Computed values

1. hydrogen interstitial (H_i) in a-In-Ga-Zn-O with In:Ga:Zn = 3:1:2, 168-atom sample no. 7: DD-PBE0 + transition-state theory with r²SCAN prefactors (remark: a learned potential made the glass; the activation energy is too high, to judge by measurements) log₁₀ D_q (cm² s⁻¹), q = +1, at 100 °C -18.4, log₁₀ D_q (cm² s⁻¹), q = +1, at 200 °C -14.7, log₁₀ D_q (cm² s⁻¹), q = +1, at 300 °C -12.2, log₁₀ D_q (cm² s⁻¹), q = +1, at 400 °C -10.5
2. hydrogen interstitial (H_i) in a-In-Ga-Zn-O with In:Ga:Zn = 5:1:6, 162-atom sample no. 7: HSE06 (relaxed in HSE06) + transition-state theory with r²SCAN prefactors (remark: a learned potential made the glass; the activation energy is too high, to judge by measurements) log10 D (cm²/s) at 200 °C, E_F at the CBM, with trapping in charge state -1 -13.1
3. a-Sn-Zn-O (Sn:Zn = 1:2) containing an H_i defect, mean over samples: DD-PBE0 + transition-state theory with r²SCAN prefactors (remark: a learned potential made the glass; the activation energy is too high, to judge by measurements on In-Ga-Zn oxides) log₁₀ D_q (cm² s⁻¹), q = +1, at 100 °C -16.8, log₁₀ D_q (cm² s⁻¹), q = +1, at 200 °C -13.6, log₁₀ D_q (cm² s⁻¹), q = +1, at 300 °C -11.5, log₁₀ D_q (cm² s⁻¹), q = +1, at 400 °C -10.0
4. hydrogen interstitial (H_i) in a-In-W-Zn-O with In:W:Zn = 3:1:2, 155-atom sample no. 6: HSE06 + transition-state theory with r²SCAN prefactors (remark: a learned potential made the glass; the activation energy is too high, to judge by measurements on In-Ga-Zn oxides) log10 D (cm²/s) at 100 °C, E_F at the CBM, with trapping in charge state -1 -24.9, log10 D (cm²/s) at 200 °C, E_F at the CBM, with trapping in charge state -1 -19.7, log10 D (cm²/s) at 300 °C, E_F at the CBM, with trapping in charge state -1 -16.4, log10 D (cm²/s) at 400 °C, E_F at the CBM, with trapping in charge state -1 -14.0